Simulation summary

CuMg2Ca2 in R-3m, (11-20) slab, 7.8 Å film
functional: r2SCAN
calculated energy gap: 0.0 eV

K3NiO2 in P41212, neutral O vacancy, 24-atom cell
functional: PBEsol
total magnetization of the cell: 4 Bohr magnetons
maximum local spin moment: 0.743 Bohr magnetons

ScBaNaSi2O7 in P2_1/m, substitutional N impurity at the O site (site 1 of 5), 1 in 14
functional: r²SCAN+D3(BJ)-ATM
total magnetization of the cell: 1 Bohr magnetons
maximum local spin moment: 0.587 Bohr magnetons

Mo2AgLaO8 in I-4, substitutional Cu impurity at the Ag site, 1 in 4
functional: PBEsol
substitutional energy: 0.4 eV